Simulation summary

We ran r²SCAN on Ti2CAs in R-3m and found that its formation energy is -0.96 eV per atom. We ran HSE06 on EuRbS2(11-20) in R-3m, no. 166 (thickness t = 6.2 Å) (remark: doubtful: the result may have an error that comes from the set-up or the analysis) and found that its largest spin moment on one atom is 6.382 μB.